First-principles data

Compound, System, Functional, Remark, Electronic dielectric constant along a, ε^∞_bb, ε∞ along c
LaLuO3 in its perovskite form, "biaxially strained (111) film, ε = +2%, space group P21/c, pseudo-cubic frame with a ≤ b ≤ c", DFT-LDA, the same calculation in PBEsol on the r2SCAN+rVV10 structure missed its lab check, 4.71, 4.71, 4.51